| formula | case | method | remark | result |
|---|---|---|---|---|
| the reaction HF* → F* + H* on Ir(111) precovered with 13.6 F per nm² | 1.03 nm² cell | r²SCAN+rVV10//rev-vdW-DF2 | the same calculation in rev-vdW-DF2 missed its lab check on clean surfaces' barriers; only an estimate, as no saddle converged; a reactant or product has no intact minimum | reverse activation barrier from the separately adsorbed products 1.05 eV; E_TS relative to the gas-phase reactant 0.72 eV; TS energy shift, covered minus clean surface, gas-referenced 0.50 eV |
| GeH4/a-InGaZnO4 with 6.9 surface OH groups per nm² | adsorbed without dissociation, 0.86/nm² | ωB97M-V//r²SCAN+rVV10 | not checked against measurements; one small patch, and a learned potential made the glass; the surface is metastable, as it has a lower form | E_slab+ads − E_slab − E_ads,free -0.39 eV |
| Gd:ZrO2 in the antipolar Pbca phase, 6.25 cation% Gd, with compensating V_O on 1.56% of O sites | in-plane lattice fixed to the polar phase's (111) plane at 0% biaxial strain, most stable orientation of this phase, one Zr30Gd2O63 special quasirandom structure | r²SCAN+rVV10 | - | volume per cation 34.16 Å^3; half the trace of the in-plane stress tensor (tensile positive) 0.5 GPa |
| Ru | germanium-vacancy complex, ground-state configuration along the migration path | RPBE | a rival form or path lies close; the same calculation in PBEsol missed its lab check | lowest eigenvalue of the elastic dipole tensor (positive for lattice expansion) -6.9 eV; second-largest principal component of the elastic dipole tensor (positive if the defect expands the lattice) -6.1 eV; highest principal component of the elastic dipole tensor, P_max (positive for expansion of the host) -2.8 eV |
| In-Ga-Zn oxide (amorphous, 2:1:2 metal atomic ratio) | O atom (neighbours Ga at 1.86 Å (which has 4 O), Ga at 1.86 Å (3 O), In at 2.18 Å (6 O); 5.42 Å from the defect) at an O vacancy holding one H (charge 0; as H on metal; the missing O was bonded to 2 In and 2 Zn; nearest metals Zn at 1.9 Å, In at 2.1 Å, In at 2.3 Å, Zn at 2.4 Å and Ga at 2.7 Å) | HSE06 on r²SCAN geometries | not checked against measurements; a learned potential made the glass; it may ionize in a larger cell; this form is never the stable one in HSE06 | A_iso(¹⁷O) -59.7 MHz; principal ¹⁷O HFCC (smallest in magnitude) -47.7 MHz; ¹⁷O hyperfine principal value (intermediate in magnitude) -48.1 MHz; ¹⁷O hyperfine principal value (largest in magnitude) -83.2 MHz |
| an adatom of Ti on free-standing monolayer 2H-WS2 | - | r²SCAN+rVV10 with spin–orbit coupling | such values missed their lab check | E(+/2+) - E_VBM -0.27 eV; E_CBM - E(+/2+) 1.98 eV; (+2/+1) charge transition level relative to the vacuum level -5.99 eV |
| AlN(0001), with NH2 on three in four of the top Al atoms and NH3 on the rest | reaction N-H* + Hf(NMe2)4 → N-Hf(NMe2)3* + HNMe2 (Hf(NMe2)4 = tetrakis(dimethylamido)hafnium), 1.00 nm² cell | HSE06-D3(BJ)//r²SCAN+rVV10 | r2SCAN+rVV10 missed its lab check on barriers; crowded by its periodic images; the polar slab has an unscreened field | activation barrier relative to the adsorbed state 0.74 eV; E_TS relative to the separated reactants -0.06 eV |
| gas-phase dissociative electron attachment e⁻ + ZrCp(NH2)3 → Zr(NH2)3 + Cp⁻ | - | B2GP-PLYP-D3(BJ)//ωB97X-D3(BJ) | not checked against measurements | minimum energy thermochemically required for the reaction at 0 K 2.45 eV |
| pair of neutral C and Mn atoms in vacuum | lowest electronic state obtained, classical binary collision, repulsive part of the potential only, carbon on manganese at rest, incident energy in the lab frame | scalar-relativistic r²SCAN | not checked against measurements | S_n at 122 eV 64.9 eV Å²; S_n at 366 eV 115 eV Å²; S_n at 1219 eV 174 eV Å²; S_n at 3656 eV 212 eV Å² |
| wurtzite AlN doped with 33.3% Y on the cation sites | (0001) film, equibiaxial strain -3%, one SQS realization (Al32Y16N48), single polarization domain | r²SCAN | not checked against measurements | piezoelectric tensor element e33 1.28 C/m²; piezoelectric tensor element e31 -0.93 C/m²; piezoelectric tensor element e15 -0.76 C/m²; effective thin-film piezoelectric coefficient e31,f -1.53 C/m² |
| bare TiN(100) slab | inhibitor layer of bis(dimethylamino)dimethylsilane (bound by SiMe2(NMe2)2 → SiC4H12N* + C2H6N*), A = 1.78 nm² per cell | optB88-vdW//r²SCAN+rVV10 | r2SCAN+rVV10 missed its lab check on layers' densities and losses | ΔE per molecule added, θ = 0 → 0.6 nm⁻² -1.41 eV; ΔE per molecule added, θ = 0.6 → 1.1 nm⁻² -1.55 eV; ΔE per molecule added, θ = 1.1 → 1.7 nm⁻² 0.96 eV |
| SiIOCH(CH2N(CH3)2)(CH3)* dissociation to SiI* + dmap* over NiSi(111) (Ni/Si termination) | dmap: 1-dimethylamino-2-propoxide | rev-vdW-DF2 | close to its periodic image, so may depend on the cell's size; the barrier may be too low, as DFT didn't follow the whole path | breaking O-Si bond distance at the TS 2.16 Å; abs(ν_imag) at the TS, rigid slab 25 1/cm; net adsorbate charge at the transition state from Bader analysis -0.76 e; ZPE correction to the forward barrier -0.02 eV |